Al$_{2}$As$_{5}$B$_{3}$ in R3m, (11$\bar{2}$0) facet, thickness t = 3.6 Å / PBE+D3(BJ) / theoretical bandgap energy 1.51 eV
Ge in P6$_{3}$/mmc / PBEsol / electronic DOS in a window of about ±0.2 eV centered on the Fermi energy 0.441 states/eV per atom / mean carrier speed at the Fermi energy 12.49 10⁵ m/s